Computed values

| Formula | Case | Theory | Remark | Total energy relative to AbbA BaaB stacking [meV per unit cell] | Vertical distance between the nearest atomic planes of adjacent layers [Å] |
|---|---|---|---|---|---|
| bilayer of GaSe-type In2SeTe (Te-In-In-Se from the bottom) on GaSe-type In2SeTe (Se-In-In-Te from the bottom) midway between AbbA BaaB and AbbA CbbC stacking | sites labeled bottom to top, uppercase for anions and lowercase for cations | r2SCAN+rVV10 | not checked against measurements | 22.52 | 3.579 |